V segregant at the Σ3 (111)[1-10] STGB in bcc Mo, one solute atom per 0.69 nm² by r2SCAN (remark: not checked against measurements) -> E_seg^FS (substitutional site in bulk Mo → as-cleaved surface site, negative = bound) 0.21 eV
amorphous Ga2O3, Ga atom (bonded to 5 O at 1.84 to 2.10 Å), defect-free, quenched sample 6 by r2SCAN (remark: such values missed their lab check; a learned potential made the glass; the sign means little, as η is near 1) -> NQCC C_Q for Ga-71 15.1 MHz, EFG asymmetry parameter η 0.99
the reaction H2* → 2 H* on Rh(211) precovered with 2.2 hfac per nm², 1.78 nm² cell, hfac: hexafluoroacetylacetonate by harmonic transition-state theory on RPBE//rev-vdW-DF2 (remark: the search may have missed a lower arrangement of the layer; any barrier to entering the layer is left out) -> log10 of the probability of reaction per impinging gas molecule at 300 °C, provided the layer does not block it -2.9
ferroelectric orthorhombic ZrO2, argon interstitial (Ar_i) by r2SCAN (remark: this charge state isn't settled) -> Bader charge of the Ar atom in charge state +4 -0.02 e
ZnS (wurtzite), Cd content 16.7% of cation sites, stress-free, one quasi-random Zn40Cd8S48 cell by LDA (remark: not checked against measurements) -> longitudinal wave velocity along the c axis at constant electric displacement 5.79 km/s
TiCpCl3 adsorbed on Si-terminated C54-TiSi2(111) precovered with 8.8 Si per nm², 1.82 nm² cell by r2SCAN+rVV10//rev-vdW-DF2 (remark: the same calculation in rev-vdW-DF2 missed its lab check on clean surfaces; the search may have missed a lower arrangement of the layer; the clean surface's cell may differ in width) -> change in adsorption energy relative to the clean surface (positive = weaker binding) -0.08 eV
In2O3 (amorphous), In atom (neighbours O at 2.10, 2.12, 2.13 and 2.23 Å; H at 1.84 Å; nearest metal In at 3.14 Å; 1.84 Å from the defect) at interstitial H (charge -1; as H on metal; nearest metals In at 1.8 Å, In at 2.0 Å, In at 3.1 Å, In at 3.2 Å and In at 3.2 Å) by HSE06 on r2SCAN geometries (remark: such values missed their lab check, which had only other elements; a learned potential made the glass; usually not the lowest form at this charge) -> C_Q (e²qQ/h) of ¹¹⁵In 279 MHz, EFG asymmetry parameter η 0.46
amorphous oxide of In and Ga in the atomic ratio 1:2, O atom (neighbours Ga at 1.91 Å (which has 4 O), Ga at 1.93 Å (5 O), In at 2.05 Å (5 O); 1.44 Å from the defect) at an O vacancy (charge +2; the missing O was bonded to 1 In and 2 Ga; nearest metals Ga at 1.7 Å, Ga at 2.0 Å, In at 2.5 Å, Ga at 3.0 Å and Ga at 3.0 Å), 1 eV broadening, energy scale calibrated to ZnO's measured peak by r2SCAN with a full core hole (remark: not checked against measurements; a learned potential made the glass) -> absolute height of the 1st of 4 peaks in the oxygen K-edge absorption spectrum 1.24 Mb, X-ray absorption cross-section σ at the 2nd of 4 O K-edge peaks 0.83 Mb, O K-edge absorption cross section at the 3rd of 4 peaks 0.66 Mb, O K-edge absorption cross section at the 4th of 4 peaks 0.43 Mb
reaction Co(CH3N(CH3)CH2CHN(CH3)CH3)Cl* → CoCl* + CH3N(CH3)CH2CHN(CH3)CH3* on Co(0001) by RPBE//rev-vdW-DF2 (remark: an earlier saddle may be higher) -> intrinsic activation energy of the surface step, from the adsorbed reactant 0.90 eV
MoBr4 adsorbed on the Si-terminated Mo3Si(110) surface precovered with 17.7 Si atoms/nm², 1.35 nm² cell by rev-vdW-DF2 (remark: this method missed its lab check on clean surfaces; the surface itself rearranges; the search may have missed a lower arrangement of the layer) -> energy of adsorption (negative = exothermic) -2.83 eV
RuO2 (ruthenium oxide) in P4_2/mnm, rutile-type structure, in shear on (001) along [010], other stresses relaxed by r2SCAN -> shear component of the Cauchy stress at an imposed shear strain of 21% 25.0 GPa, shear component of the Cauchy stress at an imposed shear strain of 24.5% 28.6 GPa, shear component of the Cauchy stress at an imposed shear strain of 28% 31.9 GPa, shear component of the Cauchy stress at an imposed shear strain of 31.5% 34.6 GPa, shear component of the Cauchy stress at an imposed shear strain of 33.7% 35.6 GPa, shear component of the Cauchy stress at an imposed shear strain of 35% 35.6 GPa
amorphous oxide of In and Zn in the atomic ratio 5:1, O atom (bonded to 4 In; 3.23 Å from the defect) at two interstitial H from a split H2 (charge 0; as one H on metal and a hydroxyl; the metals nearest to either H are In at 1.8 Å, Zn at 2.3 Å, In at 2.6 Å, In at 2.8 Å and In at 3.2 Å) by LAK on r2SCAN geometries (remark: such values missed their lab check; a learned potential made the glass) -> ¹⁷O quadrupole coupling constant (C_Q) 3.04 MHz
amorphous oxide of In and Ga in the atomic ratio 1:5, O atom (bonded to 3 Ga; 2.88 Å from the defect) at an O vacancy holding two H (charge 0; as two H on metals; the missing O was bonded to 1 In and 2 Ga; nearest metals Ga at 2.0 Å, In at 2.0 Å, Ga at 2.4 Å, Ga at 3.0 Å and Ga at 3.2 Å) by r2SCAN (remark: not checked against measurements; a learned potential made the glass; with the core hole its sign may differ) -> initial-state oxygen 1s core-electron binding energy minus its mean value in the film without defects 0.27 eV, O 1s binding energy shift without final-state effects, relative to the same atom in the absence of the defect -0.04 eV
VAl3 in I4/mmm, D022 structure, in shear on (010) along [100], other stresses relaxed by r2SCAN -> d(Al–Al) (most elongated Al–Al bond, shear strain γ = 17.5%) 2.937 Å, d(Al–Al) (most elongated Al–Al bond, shear strain γ = 21%) 3.006 Å, d(Al–Al) (most elongated Al–Al bond, shear strain γ = 24.5%) 3.077 Å, d(Al–Al) (most elongated Al–Al bond, shear strain γ = 28%) 3.149 Å, d(Al–Al) (most elongated Al–Al bond, shear strain γ = 31.5%) 3.221 Å
amorphous In-Ga oxide (In:Ga = 1:1), O atom (bonded to 2 In and 1 Ga; 3.33 Å from the defect) at an O vacancy (charge 0; the missing O was bonded to 1 In and 2 Ga; nearest metals Ga at 1.4 Å, In at 1.9 Å, Ga at 2.2 Å, In at 3.6 Å and Ga at 3.7 Å) by HSE06 on r2SCAN geometries (remark: such values missed their lab check; a learned potential made the glass) -> ¹⁷O quadrupole coupling constant (C_Q) 3.88 MHz
clean (110) facet of GaAs, etch step (*As)2(*AsH)GaCl → the surface without it + GaCl(g) (GaCl leaving; once the site has reacted with 1 HCl), 1.35 nm² cell by r2SCAN+rVV10 (remark: its k-points omit Γ, so the gap may be too wide) -> E_HOMO (slab, before reaction, vs. vacuum) -5.77 eV, lowest unoccupied orbital energy of the initial slab on the absolute vacuum scale -4.06 eV, highest occupied energy level of the slab relative to vacuum after the reaction step and removal of any gaseous product -5.48 eV, slab LUMO energy vs. vacuum after reaction, with any gas-phase product removed -4.13 eV
non-crystalline In–Ga–Zn oxide with [In]:[Ga]:[Zn] = 1:3:2, O atom (bonded to 2 Ga and 1 Zn; 3.09 Å from the defect) at interstitial H (charge +1; as a hydroxyl; nearest metals Zn at 2.3 Å, In at 2.6 Å, Ga at 2.8 Å, Zn at 2.9 Å and Ga at 2.9 Å) by r2SCAN (remark: such values missed their lab check; a learned potential made the glass; includes a lasting rearrangement of the glass; the sign means little, as η is near 1) -> ¹⁷O quadrupole coupling constant (C_Q) -3.73 MHz, EFG asymmetry parameter η 0.92
diffusion of the pair of substitutional S and a vacancy on Si sites along the Σ5 (310)[001] symmetric tilt grain boundary in fluorite NiSi2 by r2SCAN (remark: not checked against measurements) -> defect segregation energy, E_seg, from the NiSi2 bulk to the boundary (negative for attraction) -1.04 eV
interstitial H defect in the near-interface region of an amorphous Al2O3/monolayer MoS2 stack, 0.4 Å into the monolayer MoS2 from interface 2, bonded to 1 S at charge +1, bonded to 1 S at charge -1 by r2SCAN+rVV10 (remark: one site in one model; the same calculation in HSE06 missed its lab check) -> disproportionation energy U_eff for 2 D^q → D^(q+1) + D^(q−1), q = 0 0.20 eV
TaN in P-6m2, cleavage through a sheet of interstitial C in the (10-10) plane, WC-type structure, 2.95 C per nm² or 1 per 4 primitive cells of the plane, neutral cell, cut between atomic planes 1.70 Å apart, with N outermost on one side and Ta on the other by r2SCAN (remark: r2SCAN probably overstates the clean faces' magnetism) -> largest site magnetic moment with the two halves pulled rigidly apart by 0.9 Å 0.21 Bohr magnetons, largest site magnetic moment with the two halves pulled rigidly apart by 1.4 Å 0.47 Bohr magnetons, largest site magnetic moment with the two halves pulled rigidly apart by 2.2 Å 0.49 Bohr magnetons, max. atomic magnetic moment (rigid cleavage, fully separated) 0.46 Bohr magnetons
the gas-phase protolysis Hf(N(CH3)2)3Cp + N2H4 → Hf(N(CH3)2)2(NH2NH)Cp + HN(CH3)2 by PW6B95-D3(BJ)//ωB97X-D3(BJ) (remark: the same calculation in ωB97M-V missed its lab check on transition metals' reaction enthalpies) -> ΔHr(T = 298 K) -25.5 kJ mol⁻¹
IrO2 (iridium oxide) in P4_2/mnm, rutile-type structure, in shear on (110) along [001], other stresses relaxed by r2SCAN (remark: past the first instability in r2SCAN) -> energy increase ΔE relative to the unsheared crystal at 31.5% shear strain 363.3 meV per atom, energy increase ΔE relative to the unsheared crystal at 33.9% shear strain 415.8 meV per atom, energy increase ΔE relative to the unsheared crystal at 35% shear strain 441.6 meV per atom, energy increase ΔE relative to the unsheared crystal at 36.8% shear strain 480.1 meV per atom, energy increase ΔE relative to the unsheared crystal at 38.5% shear strain 486.7 meV per atom
Ta2Si (tantalum silicide) in I4/mcm, single additional Ta atom, having taken the site of one Si, which it pushed off by PBEsol + dilute-defect thermodynamics (remark: not checked against measurements) -> E_f,eff (low T, stoichiometric composition) 7.36 eV
the gas-phase protolysis SiHCl3 + CH3SH → SiCl3SCH3 + H2 by PW6B95-D3(BJ)//ωB97X-D3(BJ) (remark: the same calculation in ωB97M-V missed its lab check on activation energies) -> ΔH‡ (298 K, singlet path, vs. separated reactants) 171.8 kJ mol⁻¹
h-BN in P6_3/mmc, oxygen incorporated on the nitrogen sublattice adjacent to a hydrogen interstitial (O_N–H_i), at the measured lattice, charge 0, atom: N with 3 B at 1.42 to 1.49 Å, 2.3 Å from the defect by PBEsol ΔSCF on r2SCAN geometries (remark: such values missed their lab check) -> N 1s core-level shift relative to the perfect crystal -0.52 eV
second transition state in the aqueous oxidation of the Si-H bond of SiH(GeH3)2-H (a cluster model of SiGe) by H2O2 with NH3, 3 further explicit waters, etchant at 1 mol/L, its parts already together, multistep oxidation; at this point: H-O forms, Si-H breaks and O-O breaks by ωB97M-V/SMD//B3LYP-D4 -> Wiberg bond index (WBI) for the Si-H bond to the departing group 0.53, charge of the central Si in Knizia's intrinsic atomic orbital scheme 0.59 e, leaving-hydrogen IAO charge -0.17 e
TiAlN2 (titanium aluminum nitride) in I4_1/amd, interstitial bromine (Br_i) diffusion, at rest Br takes a site of N and pushes that atom out, in the fastest direction, within the (001) plane, under 1 bar of Br2, as if the solution stayed dilute and no compound formed by RPBE + harmonic transition-state theory on rescaled r2SCAN geometries and vibrations (remark: not checked against measurements; the small cell strains the interstitial, raising its energy; the small cell strains the saddle, raising its energy; one saddle of the network is mostly a move of host atoms, with an assumed prefactor; a lower path may have been missed) -> log10 permeability in atoms/(m·s) at 100 °C -162.1, log10 permeability in atoms/(m·s) at 400 °C -82.5, log10 permeability in atoms/(m·s) at 800 °C -45.5
4H-SiC in P63mc, interstitial C next to interstitial O, 4H polytype, charge -1, Cs symmetry, atom: the defect's C, with 1 C, 1 O and 2 Si as neighbours by r2SCAN -> highest single-atom vibrational wavenumber with all other atoms frozen 1003 cm^-1, middle principal Einstein frequency of the atom with the rest of the lattice held fixed 859 cm^-1, single-atom vibrational frequency in the softest direction with all other atoms frozen 817 cm^-1
tetragonal (P42/nmc) HfO2 with Al on 9.38% of the cation sites and V on 9.38% of the cation sites, stress-free, one quasi-random Hf26Al3V3O64 cell by HSE06 (remark: not checked against measurements; the tetragonal cell is distorted, and is tetragonal only on average) -> ε∞ (mean) 4.43
Bi-segregated Cu(111)/Ti(0001) coincidence interface, one solute atom per 0.66 nm², matched at 4:3 surface cells, rotated by 30°, Ti strained by -0.6% and -0.6% by r2SCAN (remark: this method missed its lab check; an idealized interface, with no sites tried inside the Ti; the conductor would break within itself first) -> Δ(2γ_int) per solute atom in the Rice-Wang model, solute on the Ti fracture surface (negative = embrittling) -3.10 eV, segregation-induced change in ideal work of fracture per unit area, solute ending up on the Ti fracture surface -0.75 J/m²
CoSi2 in Fm-3m, P trapped at a vacancy of Co, P next to 8 Si, including the vacancy's formation, P taken from PH3 with release of H2, removed Co referred to the pure element by r2SCAN+rVV10 on rescaled r2SCAN geometries (remark: not checked against measurements) -> dissolution energy neglecting zero-point vibrations 1.26 eV, dissolution energy with r2SCAN zero-point correction 1.07 eV
B-Nb2O5, iron incorporated on the niobium sublattice (Fe_Nb) by r2SCAN with HSE06 band edges (remark: a charge may not be stable; less sure for a partly filled d or f shell; the host's gap is unsure; this method missed its lab check) -> transition level ε(0/2−) measured from the VBM 1.75 eV, transition level ε(0/2−) measured down from the CBM 2.31 eV